{"formula": "cubic diamond (C)", "case": "(110) face, 5.0-Å-thick slab passivated with hydrogen", "xc": "r²SCAN", "γ (relative to bulk and molecular H2) [J m⁻²]": -0.795}
{"formula": "cubic Li2AuGa(110) slab", "sg": "F-43m", "case": "4.4 Å thick", "xc": "r²SCAN", "surface formation energy [J m⁻²]": 0.76}
{"formula": "monoclinic TiMo5(100) slab", "sg": "P2/m", "case": "10.9 Å thick", "xc": "PET-OMat-S (machine-learned potential)", "surface formation energy [J m⁻²]": 3.06}
{"formula": "HfN", "sg": "P63/mmc", "case": "neutral N interstitial, 36-atom cell", "xc": "GGA-PBEsol", "maximum host-atom displacement Δr_max [Å]": 0.657}